Computed values

G₀W₀@r²SCAN, before the exciton gives Cs2LiLuCl6 (Fm-3m) a calculated band gap by G0W0, before the exciton of 8.52 eV.
G₀W₀@r²SCAN, before the exciton gives ZnGa2O4 spinel a calculated band gap by G0W0, before the exciton of 4.98 eV.
G₀W₀@r²SCAN, before the exciton gives As4 I1 K1 O6 (P6/mmm) a calculated band gap by G0W0, before the exciton of 4.59 eV.
G₀W₀@r²SCAN, before the exciton predicts that BiAsO4 (I41/amd) has a calculated band gap by G0W0, before the exciton of 5.58 eV.